{"compound": "GdY2ScO6", "space_group": "P-1", "method": "DFT-PBE", "net magnetic moment μ [μB/atom]": 0.00}
{"compound": "V(PO4)(OH)", "space_group": "C2/c", "method": "DFT-r2SCAN", "remark": "the magnetic order is undecided", "net magnetic moment μ [μB/atom]": 0.12}
{"compound": "Os2Co2EuB4", "space_group": "#81", "method": "DFT-PBE", "net magnetic moment μ [μB/atom]": 0.00}
{"compound": "RhBaK3O5", "space_group": "#1", "method": "DFT-r2SCAN", "net magnetic moment μ [μB/atom]": 0.00}